Crystal	Case	Functional	Remark	Result
free-standing Hf₀.₅Zr₀.₅O₂ slab (parent phase: tetragonal P42/nmc, orientation: (001), cation layers: 6)	hkl in the 3.6 × 3.6 × 5.2 Å setting, alternating-plane Hf/Zr ordering, each face carrying 1 × (3 O → 2 N) in a 26 Å² surface cell	r2SCAN+rVV10	not checked against measurements; the film left that phase as it relaxed, and what it became depends on the search; the bare film is only metastable	energy change from the bare film (per 3 O replaced by 2 N, taking up NH3 and giving off H2O, negative if favorable) 5.347 eV
free-standing (010) slab of polar orthorhombic (Pca21) ZrO₂ with 6 cation layers	c-axis polarization, 1 H₂O added to each side of the slab, in-plane cell area 27 Å²	r2SCAN on r2SCAN+rVV10 geometries	the same calculation in r2SCAN+rVV10 missed its lab check; the bare film is only metastable	energy change from the bare film (per H2O taken up, negative if favorable) -1.797 eV